Cs2TlBiBr6 (cesium thallium bismuth bromide) (P21/c) by r²SCAN+rVV10 → formation energy from the elements -1.38 eV/atom
LiAs3O4Cl2 (Cc) by r²SCAN+rVV10 → formation energy from the elements -1.38 eV/atom
Bi2ICl (C2/m) by r²SCAN+rVV10 → formation energy from the elements -0.56 eV/atom
Yb-In-Ga compound YbInGa (P63mc) by r2SCAN → formation energy from the elements -0.60 eV/atom